[DFT (LDA)] BaPdInSn2, (100) film, about 10 Å thick (on the ordered crystal's own axes), with Cd for the outermost In: theoretical band gap = 0.00 eV
[PET-OMat-S (machine-learned potential)] Au7Ag6 in R-3m: volume = 19.1 Å³/atom
[PBEsol+U] Cu2SnS3 in Cmc21, (100) surface, 11.4 Å film (remark: doubtful: it includes the strain energy of another functional's geometry): surface energy = 0.29 J/m2
[rVV10] Cr2TiTeS5 in Cm: density of states within about 0.4 eV of the Fermi level = 0.477 states/eV per atom, spin polarisation near the Fermi level = 57.24 %, largest spin moment on one atom = 2.354 μB, energy of mixing from TiCr2Te6 and TiCr2S6 in the C2/m structure = -24.09 meV/atom
[DFT-r2SCAN] AlPd3 in I4/mcm, (101) facet, 4.4 Å film: mean distance to the nearest neighbour = 2.483 Å, distance between the film's outermost nuclei = 2.328 Å, shortest distance between two atoms = 2.472 Å
[OFR2] Ir3Fe in P4/mmm: density of states within about 0.4 eV of the Fermi level = 1.016 states/eV per atom, largest spin moment on one atom = 2.653 μB
[DFT-r2SCAN] Sn4Sb2TeSe in Fmm2, neutral Sb vacancy (VSb), 32-atom cell, from the pure elements: formation energy = 0.65 eV
[DFT-r2SCAN] ZnS in Cm, substitutional Si on the S site (SiS) (site 4 of 5), 1 in 20: lattice constant a = 6.580 Å, lattice constant b = 3.799 Å, lattice constant c = 15.91 Å, mean distance from the doped site to its 4 nearest neighbours = 2.398 Å, change in volume per atom = 0.598 %
[DFT-r2SCAN] Al4Ni3Co in Pmmm, substitutional Ag on the Ni site (AgNi) (site 1 of 2), 16.7% Ag: density of states within about 0.4 eV of the Fermi level = 0.406 states/eV per atom, spin polarisation near the Fermi level = -10.54 %, net spin moment of the cell = 1.618 μB, largest spin moment on one atom = 0.943 μB
[DFT-PBEsol] GaInCaF6 in P312: shear modulus (Hill average) = 9.82 GPa, Young's modulus (Hill average) = 26.77 GPa, elastic constant C11 = 68.18 GPa, elastic constant C12 = 48.03 GPa
[BEEF-vdW] HfFeGe in I4/mmm, (001) surface, 6.6 Å film (remark: doubtful: it includes the strain energy of another functional's geometry): surface energy = 1.77 J/m2
[optB86b-vdW] WCoP2 in P6_3/mmc (remark: doubtful: it includes the strain energy of another functional's geometry): formation energy = -0.55 eV/atom